DFT results

compound & symmetry & functional & result \\
\hline
AuInS2 & P6_3/mmc, No. 194 & r²SCAN & band centre from the valence band top (filled shells, S 3p) -2.92 eV \\
Mn3Ta2S8 & Pbam & r²SCAN & states at the Fermi level per eV per atom of its element (Mn 3d) 0.25; states at the Fermi level per eV per atom of its element (Ta 5d) 0.58; states at the Fermi level per eV per atom of its element (S 3p) 0.069 \\
Zr2Cu2Au & P4/mbm & r²SCAN & colour CIELAB (L*) 74; colour CIELAB (a*) 5; colour CIELAB (b*) 0.00; colour CIELAB (C*) 5 \\
INaNiO6 & P312, No. 149 & r2SCAN+SOC & valence spin splitting 52 meV; conduction spin splitting 10 meV \\